DFT results

Compound & Symmetry & Case & Method & Seebeck coefficient at room temperature and an electron concentration of 10¹⁹ cm⁻³ in the constant relaxation time approximation [μV K⁻¹] & Electron conductivity effective mass at room temperature and a carrier concentration of 10¹⁹ cm⁻³ [m_e] & N_v*K* for 10¹⁹ electrons/cm³ at room temperature & Doping-optimized n-type power factor at room temperature for a 10 fs scattering time [μW/(cm K²)] & Peak thermoelectric power factor (PF) for electrons along the most favorable axis at room temperature with a constant relaxation time of 10 fs [μW/(cm K²)] & n-type PF_best/PF_worst at room temperature and the optimal doping for the best axis \\
\hline
BaSnGeSbAs & No. 77 & temperature: 300, bands: hse06, doping: 19 & Boltzmann transport at a constant relaxation time (r²SCAN's bands fitted to HSE06's, with spin-orbit coupling) & -279 & 0.31 & 4.7 & 12.4 & 17.4 & 7.1 \\
Bi2MgTe4 & R-3m & temperature: 300, bands: hse06, doping: 19 & Boltzmann transport at a constant relaxation time (r²SCAN's bands fitted to HSE06's, with spin-orbit coupling) & -110 & 0.20 & 0.9 & 1.7 & 2.6 & 51.2 \\
NaLiTlSb & No. 129 & temperature: 300, bands: hse06, doping: 19 & Boltzmann transport at a constant relaxation time (r²SCAN's bands fitted to HSE06's, with spin-orbit coupling) & -171 & 0.15 & 3.5 & 5.8 & 14.8 & 3.2 \\
Cu4ZrSe4 & No. 215 & temperature: 300, bands: hse06, doping: 19 & Boltzmann transport at a constant relaxation time (r²SCAN's bands fitted to HSE06's, with spin-orbit coupling) & -421 & 1.35 & 2.8 & 16.8 & 16.8 & 1.0 \\
CaSnSe2 & No. 141 & temperature: 300, bands: hse06, doping: 19 & Boltzmann transport at a constant relaxation time (r²SCAN's bands fitted to HSE06's, with spin-orbit coupling) & -273 & 0.24 & 6.2 & 13.6 & 20.1 & 25.6 \\